{"compound": "InSeS", "space_group": "P2₁/c", "method": "r2SCAN+rVV10", "magnetic moment per atom [μB per atom]": 0.0}
{"compound": "TiRh₄Al", "space_group": "I4/mmm", "method": "DFT (r2SCAN)", "magnetic moment per atom [μB per atom]": 0.0}
{"compound": "CrB-type YSi", "method": "DFT (r2SCAN)", "magnetic moment per atom [μB per atom]": 0.0}
{"compound": "NiRhBeSi", "space_group": "Pmmm", "method": "DFT (r2SCAN)", "magnetic moment per atom [μB per atom]": 0.0}
{"compound": "Ta₄NiAs", "space_group": "I422", "method": "DFT (r2SCAN)", "magnetic moment per atom [μB per atom]": 0.0}
{"compound": "Zn₈TeSe₂S₅", "space_group": "P-4", "method": "DFT (r2SCAN)", "magnetic moment per atom [μB per atom]": 0.0}
{"compound": "ZnAl2O4 spinel", "space_group": "Fd-3m", "method": "DFT (r2SCAN)", "magnetic moment per atom [μB per atom]": 0.0}
{"compound": "ZrAl3", "space_group": "P4/mmm", "method": "DFT (r2SCAN)", "magnetic moment per atom [μB per atom]": 0.0}
{"compound": "Sc6In2O", "space_group": "Fm-3m", "method": "DFT (r2SCAN)", "magnetic moment per atom [μB per atom]": 0.4}
{"compound": "Zn₂InSbO₆", "space_group": "R3", "method": "DFT (r2SCAN)", "magnetic moment per atom [μB per atom]": 0.0}
{"compound": "Th₂Ti₂Cu₂O", "space_group": "I4/mmm", "method": "DFT (r2SCAN)", "remark": "the magnetic order is undecided", "magnetic moment per atom [μB per atom]": 0.0}
{"compound": "B2 TiCo", "space_group": "Pm-3m", "method": "DFT (r2SCAN)", "magnetic moment per atom [μB per atom]": 0.4}
{"compound": "ZnGaTiN₃", "space_group": "Cc", "method": "DFT (r2SCAN)", "magnetic moment per atom [μB per atom]": 0.0}
{"compound": "chalcopyrite CaGeN₂", "method": "DFT (r2SCAN)", "magnetic moment per atom [μB per atom]": 0.0}
{"compound": "Mg₂TaIr₂", "space_group": "I4/mmm", "method": "DFT (r2SCAN)", "magnetic moment per atom [μB per atom]": 0.0}
{"compound": "TiCrB₃", "space_group": "Cmcm", "method": "DFT (r2SCAN)", "magnetic moment per atom [μB per atom]": 0.0}